Computed values

[HSE06 on r2SCAN geometries] indium zinc oxide (amorphous, 5 In per 1 Zn), O atom (bonded to 4 In; 3.72 Å from the defect) at an O vacancy (charge 0; the missing O was bonded to 3 In and 1 Zn; nearest metals In at 2.0 Å, In at 2.2 Å, In at 2.5 Å, Zn at 3.3 Å and In at 3.5 Å) (remark: such values missed their lab check; a learned potential made the glass; it may ionize in a larger cell): ¹⁷O QCC (C_Q) = -2.32 MHz
[LAK on r2SCAN geometries] gallium zinc oxide (amorphous, 2 Ga per 1 Zn), O atom (bonded to 2 Ga and 1 Zn; 3.68 Å from the defect) at interstitial H (charge +1; as a hydroxyl; nearest metals Ga at 2.5 Å, Zn at 2.6 Å, Ga at 3.2 Å, Zn at 3.3 Å and Ga at 3.3 Å) (remark: such values missed their lab check; a learned potential made the glass; includes a lasting rearrangement of the glass): ¹⁷O QCC (C_Q) = 5.05 MHz
[HSE06 on r2SCAN geometries] gallium zinc oxide (amorphous, 5 Ga per 1 Zn), O atom (bonded to 2 Ga and 1 Zn; 3.57 Å from the defect) at an O vacancy (charge +2; the missing O was bonded to 3 Ga; nearest metals Ga at 2.2 Å, Ga at 2.5 Å, Ga at 2.6 Å, Ga at 3.1 Å and Zn at 3.1 Å) (remark: such values missed their lab check; a learned potential made the glass): ¹⁷O QCC (C_Q) = 5.20 MHz
[LAK on r2SCAN geometries] amorphous In-Ga oxide (In:Ga = 3:1), O atom (bonded to 4 In at 2.12 to 2.29 Å), defect-free, quenched sample 7 (remark: such values missed their lab check; a learned potential made the glass): ¹⁷O QCC (C_Q) = -1.62 MHz
[LAK on r2SCAN geometries] amorphous InGaZnO_x (In/Ga/Zn molar ratio 5/1/3), O atom (bonded to 2 In and 2 Zn; 2.90 Å from the defect) at an O vacancy holding one H (charge +1; as H on metal; the missing O was bonded to 3 In and 1 Zn; nearest metals Zn at 1.9 Å, In at 2.1 Å, In at 2.2 Å, In at 2.8 Å and Zn at 3.0 Å) (remark: such values missed their lab check; a learned potential made the glass): ¹⁷O QCC (C_Q) = 4.17 MHz
[LAK on r2SCAN geometries] gallium zinc oxide (amorphous, 1 Ga per 1 Zn), O atom (bonded to 2 Ga and 2 Zn; 2.72 Å from the defect) at an O vacancy holding two H (charge 0; as two H on metals; the missing O was bonded to 2 Ga and 1 Zn; nearest metals Ga at 1.7 Å, Ga at 2.0 Å, Zn at 2.4 Å, Zn at 3.0 Å and Zn at 3.3 Å) (remark: such values missed their lab check; a learned potential made the glass): ¹⁷O QCC (C_Q) = 4.09 MHz
[r2SCAN] amorphous InGaZnO_x (In/Ga/Zn molar ratio 10/1/1), O atom (of a hydroxyl; neighbours Zn at 2.05 Å (which has 5 O), In at 2.26 Å (6 O), In at 2.27 Å (6 O); H at 0.968 Å; 0.97 Å from the defect) at interstitial H (charge +1; as a hydroxyl; nearest metals Zn at 2.5 Å, In at 2.7 Å, In at 2.8 Å, In at 2.8 Å and In at 3.4 Å) (remark: such values missed their lab check; a learned potential made the glass): ¹⁷O QCC (C_Q) = -6.75 MHz, η (EFG) = 0.23
[HSE06 on r2SCAN geometries] gallium zinc oxide (amorphous, 1 Ga per 2 Zn), O atom (bonded to 1 Ga and 3 Zn; 2.77 Å from the defect) at an O vacancy holding one H (charge -1; as H on metal; the missing O was bonded to 4 Zn; nearest metals Zn at 1.7 Å, Zn at 2.0 Å, Zn at 2.3 Å, Zn at 2.7 Å and Zn at 3.3 Å) (remark: such values missed their lab check; a learned potential made the glass; it may ionize in a larger cell; metals trap two of the electrons, and in HSE06 such forms are almost never as stable as charge +1; includes a lasting rearrangement of the glass): ¹⁷O QCC (C_Q) = -4.33 MHz
[r2SCAN] amorphous InGaZnO_x (In/Ga/Zn molar ratio 1/4/1), O atom (bonded to 1 In and 2 Ga; 3.73 Å from the defect) at interstitial H (charge -1; as a hydroxyl; nearest metals Ga at 2.4 Å, In at 2.4 Å, Ga at 2.5 Å, Zn at 2.6 Å and Ga at 2.7 Å) (remark: such values missed their lab check; a learned potential made the glass; metals trap two of the electrons, and in HSE06 such forms are almost never as stable as charge +1): ¹⁷O QCC (C_Q) = 6.03 MHz, η (EFG) = 0.36
[HSE06 on r2SCAN geometries] indium zinc oxide (amorphous, 1 In per 5 Zn), O atom (bonded to 2 In and 2 Zn; 3.80 Å from the defect) at interstitial H (charge -1; as a hydroxyl; nearest metals Zn at 2.4 Å, Zn at 2.4 Å, Zn at 2.7 Å, Zn at 2.7 Å and Zn at 3.0 Å) (remark: such values missed their lab check; a learned potential made the glass; it may ionize in a larger cell; metals trap two of the electrons, and in HSE06 such forms are almost never as stable as charge +1; includes a lasting rearrangement of the glass): ¹⁷O QCC (C_Q) = -2.59 MHz
[HSE06 on r2SCAN geometries] amorphous InGaZnO_x (In/Ga/Zn molar ratio 3/2/1), O atom (bonded to 4 In; 3.46 Å from the defect) at interstitial H (charge +1; as a hydroxyl; nearest metals In at 2.6 Å, In at 2.7 Å, In at 2.7 Å, Ga at 2.8 Å and In at 3.0 Å) (remark: such values missed their lab check; a learned potential made the glass): ¹⁷O QCC (C_Q) = 3.05 MHz
[HSE06 on r2SCAN geometries] indium zinc oxide (amorphous, 1 In per 2 Zn), O atom (bonded to 2 In and 2 Zn; 3.10 Å from the defect) at an O vacancy (charge 0; the missing O was bonded to 2 In and 2 Zn; nearest metals In at 1.7 Å, Zn at 2.1 Å, Zn at 2.4 Å, In at 2.6 Å and Zn at 3.2 Å) (remark: such values missed their lab check; a learned potential made the glass; it may ionize in a larger cell): ¹⁷O QCC (C_Q) = 1.98 MHz